First-principles data

MoFe$_{14}$Al in No. 65 by r²SCAN → volume magnetization μ$_{0M}$ 2.10 T, Fermi-level spin polarization -27 %
LiAc$_{3}$Fe$_{2}$O$_{9}$ in No. 164 by r²SCAN+U → volume magnetization μ$_{0M}$ 0.51 T, Fermi-level spin polarization 100 %
HfCo$_{4}$Ge$_{2}$ in No. 136 by r²SCAN → volume magnetization μ$_{0M}$ 0.79 T, Fermi-level spin polarization -27 %
TiNi2Ir in P4/mmm by r²SCAN → volume magnetization μ$_{0M}$ 0.15 T, Fermi-level spin polarization -56 %